First-principles data

crystal & symmetry & system & theory & remark & result \\
\hline
amorphous InGaZnO₄ & - & In atom (bonded to 6 O; 3.95 Å from the defect) at interstitial H (charge -1; as H on metal; nearest metals Zn at 1.6 Å, Zn at 1.7 Å, In at 3.2 Å, In at 3.2 Å and Ga at 3.3 Å) & LAK on r²SCAN geometries & such values missed their lab check, which had only other elements; a learned potential made the glass; usually not the lowest form at this charge; the sign means little, as η is near 1 & nuclear quadrupole interaction constant C_Q(¹¹⁵In) 83 MHz \\
freestanding (101)-oriented HfO₂ thin film 8 cation layers thick, cut from the ferroelectric orthorhombic Pca2_1 phase & - & polar direction c, 36 Å² surface cell with 1 H⁺ attached to the negative face and 1 OH⁻ to the positive face & r²SCAN+rVV10 & not checked against measurements & avg. O bond length (O CN = 2, positive polar face) 2.02 Å; mean net Bader charge of O coordinated to 2 metal atoms at the positive polar face -1.28 e; avg. O bond length (O CN = 3, positive polar face) 2.16 Å; mean net Bader charge of O coordinated to 3 metal atoms at the positive polar face -1.32 e; average bond length of OH coordinated to 2 cations on the positively polarized surface 2.20 Å; mean q_Bader of OH bound to 2 cations (P+ surface) -0.69 e \\
CF₄ on the α-cristobalite SiO₂(101) facet with 4.9 Si–CH₃ moieties per nm² & - & molecularly adsorbed at 0.61 per nm² & r²SCAN+rVV10 & - & deformation energy of the surface 0.02 eV; adsorbate distortion energy 0.00 eV; ΔE_int of the deformed adsorbate and slab -0.22 eV; E_ads,nl (nonlocal dispersion part of the adsorption energy) -0.17 eV; ΔZPE_ads 0.01 eV; highest harmonic wavenumber of the adsorbate 1235 cm-1 \\
diamond cubic Si & Fd-3m & interstitial Al & r²SCAN with HSE06 band edges & a further charge may be stable; a charge may not be stable; a lower state may be missing & q_max (stable charge states) 2 e \\
clean Ru(0001) & - & C atom (bonded to 3 H and C) of intact adsorbed Si(nPr)Cl3, surface coverage 0.99 nm⁻² & r²SCAN ΔSCF on r²SCAN+rVV10 geometries & its lab check passed, but had no case like this; at best metastable, as a reacted form is lower & binding energy of the C 1s photoemission line (zero at the Fermi level, calibrated using one measured line) 284.54 eV \\
hydroxylated α-Al2O3(0001), with 15.3 bridging OH per nm² & - & Mo atom (in Cl3HMoO; bonded to O and 3 Cl, and to O of the surface) of the adsorbed product of the step O-MoCl4* + H2O → O-MoCl3(OH)* + HCl (earlier: MoCl5 binds at O-H and loses Cl as HCl), coverage 0.73 per nm² & r²SCAN ΔSCF on r²SCAN+rVV10 geometries & its lab check passed, but had no case like this; its calibration, in a metal, may not carry over; the product may have lower forms; less sure, as electrons probably drifted into a level that the hole pulls down; about the mean of a spin-split line; functionals disagree widely; less sure for a transition metal in a compound & Mo 3d5/2 BE (vs. E_vac of the adsorbate-free surface, one-point calibration to experiment) 236.01 eV \\
amorphous mixed oxide of indium, gallium and zinc in the atomic proportions 3:1:2 & - & O atom (bonded to 2 In and 2 Zn at 1.95 to 2.21 Å), pristine structure from quench run 6 & r²SCAN with semicore states & such values missed their lab check; a learned potential made the glass & ¹⁷O quadrupole coupling C_Q (eQV_zz/h) 1.51 MHz \\
the reaction [CH3][N]1[SiH]2[N]([CH3])[C]12[CH3]* → cyclo[C(CH3)(NCH3)N(CH3)SiH]* on Ir(111) & - & - & harmonic transition-state theory on rev-vdW-DF2 & this method missed its lab check on barriers; a bond is so stretched that an adsorbate may be little more than its pieces; it probably has a faster way to split; further bonds break past the saddle & base-10 logarithm of the reverse reaction rate constant in s⁻¹ at 300 °C 12.9 \\